DFT results

(010)-oriented Ti2N2O surface (space group Cc), t_film = 10.2 Å by r2SCAN meta-GGA -> average nearest-neighbor distance 1.882 angstrom, film thickness measured between the outermost atomic centers 9.453 angstrom, shortest interatomic distance 1.832 angstrom